Simulation summary

At the Boltzmann equation in the hybrid HSE06 level, CuSeO3 (space group Pnma, orthorhombic) (temperature: 300) shows a mean relative phonon linewidth at room temperature (HSE06) of 4.8 % and a κC/(κP + κC) at room temperature (phonon BTE, HSE06) of 11.04 %.